First-principles data

Calculations on neutral interstitial Te (Te(i)) in Mo4SSe6Te [P3m1, no. 156] (48 atoms/cell) with r2SCAN+D3(BJ) (remark: doubtful: the cells may differ in a second way, such as a distortion that only some of them made, so their differences needn't come from the stated change) yield a calculated E_gap (HOMO-LUMO) of 0.000 eV.
With AM05, we obtain for Ga3AlPSb3 [Pmm2] a calculated E_gap (HOMO-LUMO) of 0.168 eV.
Calculations on substitutional Tl on the In site (Tl(In)) (site 1 of 2) in Cu2ZnIn2S5 [P1, no. 1] (site fraction 1/8) with HSE06 yield a calculated E_gap (HOMO-LUMO) of 1.058 eV.
Calculations on substitutional Er on the Bi site (Er(Bi)) in Bi2Si3O9 [P63/m, no. 176] (site fraction 1/4) with HSE06 yield a calculated E_gap (HOMO-LUMO) of 5.018 eV, a net spin magnetic moment per cell of 3 Bohr magnetons and a largest local magnetic moment (spin contribution) of 2.959 Bohr magnetons.
Calculations on InAlGa6Sb8 [Pm, no. 6] (intermediate defect pair) with LDA yield a calculated E_gap (HOMO-LUMO) of 0.000 eV.
Calculations on substitutional As on the O site (As(O)) in BaCu2O2 [I41/amd, no. 141] (site fraction 1/12) with DD-r2SCANH yield a calculated E_gap (HOMO-LUMO) of 1.452 eV, a net spin magnetic moment per cell of 1 Bohr magnetons and a largest local magnetic moment (spin contribution) of 0.223 Bohr magnetons.
With DD-RSH-CAM, we obtain for neutral Li in an interstitial position (Li(i)) in GeS2O8 [C2/m, no. 12] (33 atoms/cell) a calculated E_gap (HOMO-LUMO) of 3.708 eV, a net spin magnetic moment per cell of 1 Bohr magnetons and a largest local magnetic moment (spin contribution) of 0.344 Bohr magnetons.
With LDA+U, we obtain for Ir substituting for Mg in geikielite (MgTiO3) [R-3] (1 in 8) a calculated E_gap (HOMO-LUMO) of 0.000 eV.
With HSE06, we obtain for SrZnSb2 [I4/mmm, no. 139] a calculated E_gap (HOMO-LUMO) of 0.000 eV.
With DD-PBE0, we obtain for neutral antisite Al on the N sublattice (Al(N)) (site 1 of 3) in GaAlBN3 [Cc, no. 9] (36 atoms/cell) a calculated E_gap (HOMO-LUMO) of 1.762 eV.
Calculations on Mo substituting for V in NiVO4 [Imma] (1 in 6) with r²SCAN yield a calculated E_gap (HOMO-LUMO) of 0.000 eV.
Calculations on substitutional Ag on the Pd site (Ag(Pd)) in PdSnS4 [P2/m, no. 10] (dopant: Ag, 12.5%) with HSE06+D3(BJ) yield a calculated E_gap (HOMO-LUMO) of 0.000 eV.